First-principles data

Calculations on a pair made of O-site S and Hf-site Ba in monoclinic HfO$_2$ [P2$_1$/c] (charge +2, on the O site with 3 Hf at 2.04 to 2.14 Å, atom: S with 2 O at 1.65 to 1.66 Å, 4 Hf at 2.47 to 3.31 Å and 1 Ba at 3.14 Å, part of the defect) with r2SCAN ΔSCF (remark: such values missed their lab check, which had only other elements) yield a core-level S 2p binding-energy shift (relative to S on O's site at charge 0) of 4.93 eV, an initial-state part of the S 2p shift (relative to S on O's site at charge 0) of 4.73 eV and a final-state (screening) part of the S 2p shift (relative to S on O's site at charge 0) of 0.20 eV. Calculations on H at an interstitial site in sphalerite (ZnS) (charge +1, atom: S with 1 H at 1.35 Å and 3 Zn at 2.40 to 2.41 Å, 1.3 Å from the defect) with PBEsol ΔSCF on r2SCAN geometries (remark: such values missed their lab check, which had only other elements) yield a core-level S 2p binding-energy shift (relative to the perfect crystal) of 1.49 eV.